{"formula": "stepwise complex formation reaction [Pt(H2O)4]²⁺ + Br⁻ ⇌ [PtBr(H2O)3]⁺ + H2O in aqueous medium", "xc": "DLPNO-CCSD(T)/CBS//B3LYP-D4 plus ωB97M-V/SMD solvation with no outer waters", "remark": "the same calculation in ωB97M-V/SMD missed its lab check; the method's mean absolute error on like measurements is 9.5 log units", "decadic logarithm of the complexation constant at 25 °C": 18.1}
{"formula": "hydroxylated α-cristobalite SiO2(101) with 4.9 single silanols per nm²", "case": "reaction O-H* + Co(EtCp)2 → O-Co(EtCp)* + EtCpH (first ligand exchange), lateral cell area of 1.63 nm²", "xc": "HSE06-D3(BJ)//r²SCAN+rVV10", "remark": "not checked against measurements", "adsorption energy before reaction (negative if bound) [eV]": -0.96, "ΔE_rxn from the separated reactants to the adsorbed products, prior to desorption [eV]": -0.19}
{"formula": "gaseous SbCl3(py)", "case": "name: trichloro(pyridine)antimony", "xc": "ωB97M-V//ωB97X-D3(BJ)", "Cl 3p character of the vertically ionized orbital [%]": 39, "Sb 5s character of the vertically ionized orbital [%]": 19, "Sb 5p character of the vertically ionized orbital [%]": 18, "N 2p character of the vertically ionized orbital [%]": 14, "RMS radius of the orbital vacated by vertical ionization [Å]": 2.4}
{"formula": "Si-C bond breaking by aqueous F⁻/NH4⁺ etchant in the Si(OH)F2-CH3 cluster model of low-k carbon-doped oxide", "case": "reactants plus 3 explicit H2O, preformed etchant complex conc. 1 M, associative mechanism", "xc": "ωB97M-V/C-PCM//B3LYP-D4", "remark": "this method missed its lab check", "relative Gibbs energy of the pre-reactive complex (25 °C, separated reactants as zero) [kJ mol⁻¹]": 13.8, "Gibbs energy of activation Δ‡G for TS1 measured from the isolated reactants (formation of the Si-F bond, 25 °C) [kJ mol⁻¹]": 32.6, "ΔG(INT1, adduct) at 25 °C relative to separated reactants [kJ mol⁻¹]": 10.8, "TS2 free energy at 25 °C referenced to infinitely separated reactants (Si-O bond forming, 2 H transfers) [kJ mol⁻¹]": 137.6, "ΔG of the second intermediate vs. separated reactants (adduct, 25 °C) [kJ mol⁻¹]": 124.7, "ΔG(separated reactants → TS3) at 25 °C with 2 H transfers in TS3 [kJ mol⁻¹]": 135.0}
{"formula": "rearranged form of amorphous Si3N4 with NH2 and NH", "case": "one impact of a neutral 25 eV Cl atom, incident along the normal, on a line that passes 1.12 Å from N 4.2 Å below the top and 0.41 Å from Si 5.2 Å below the top, slab at 0 K", "xc": "r²SCAN molecular dynamics", "remark": "one trajectory, not a mean; a learned potential made the glass", "total kinetic energy of the atoms remaining at the end of the 556 fs trajectory [eV]": 3.48, "potential energy change at the end of the simulation (556 fs) [eV]": 3.86, "energy dissipated by the damping representing the surrounding solid by the end of the 556 fs run [eV]": 17.99}
{"formula": "the reaction (CH3)3CNH2* → CH3C(CH2)(CH3)NH2* + H* on Ir(111) precovered with 1.9 (MeCp) per nm²", "case": "1.61 nm² cell", "xc": "RPBE//rev-vdW-DF2", "remark": "the reactant is unbound in this method, so this means little", "activation barrier relative to the adsorbed reactant [eV]": 1.19}
{"formula": "cubic Cu", "sg": "Fm-3m, cubic", "case": "Ir-O pair (Ir on Cu's site and interstitial O), supercell of 108 sites, pair distance 4.07 Å, 1 shared host neighbour, O with 6 neighbouring Cu", "xc": "DFT-r2SCAN", "shortest O-Cu interatomic distance [Å]": 1.95}
{"formula": "gas-phase dissociative ionization e⁻ + Al(NMe2) → Al + NMe2⁺ (rearranged) + 2 e⁻", "xc": "PBE0-D3(BJ)//ωB97X-D3(BJ)", "remark": "not checked against measurements", "thermochemical threshold at 0 K [eV]": 9.49}
{"formula": "tetragonal GaAlSb2", "sg": "P-4m2, tetragonal", "case": "Ca substitutional on Al, alloy with ordered site occupancies", "xc": "DD-RSH-CAM", "nearest-neighbor Ca-Sb distance (charge state 0) [Å]": 2.92, "Δr(Ca) from the lattice site, q = 0 [Å]": 2.23, "nearest-neighbor Ca-Sb distance (charge state -1) [Å]": 2.94, "Δr(Ca) from the lattice site, q = -1 [Å]": 2.26}
{"formula": "the aqueous cleavage of the B-N bond of B(NH2)(OH)-NHB(NH2)2 (a cluster model of boron nitride) by HF", "case": "3 further explicit waters, etchant at 1 mol/L, associative path", "xc": "ωB97M-V/SMD//B3LYP-D4", "remark": "this method missed its lab check", "electronic energy of the reactant complex relative to the isolated reactants [kJ mol⁻¹]": -49.2, "electronic energy of TS1 (B–F bond formation) relative to the isolated reactants [kJ mol⁻¹]": -31.9, "electronic energy ΔE of the first intermediate (an adduct) with the separated reactants as zero [kJ mol⁻¹]": -89.8, "ΔE_elec of the H-transfer transition state TS2 vs. separated reactants [kJ mol⁻¹]": -49.2, "Eel(INT2, adduct) − Eel(separated reactants) [kJ mol⁻¹]": -54.9, "electronic energy of the third transition state (hydrogen transfer) with respect to the separated reactants [kJ mol⁻¹]": -50.1}
{"formula": "amorphous indium-gallium oxide (2:1 In:Ga)", "case": "In atom (bonded to 6 O; 3.52 Å from the defect) at interstitial H (charge +1; as a hydroxyl; nearest metals In at 2.6 Å, Ga at 2.6 Å, In at 2.7 Å, In at 2.8 Å and In at 3.5 Å)", "xc": "LAK on r²SCAN geometries", "remark": "such values missed their lab check, which had only other elements; a learned potential made the glass", "¹¹⁵In nuclear quadrupole coupling constant (C_Q) [MHz]": 306}
{"formula": "single Cd adatom on suspended graphene containing a divacancy with its 4 edge atoms alternately replaced by N and O", "xc": "rev-vdW-DF2 on r²SCAN+rVV10 geometries", "remark": "not checked against measurements", "penetration barrier through the sheet from the landing site [eV]": 1.33}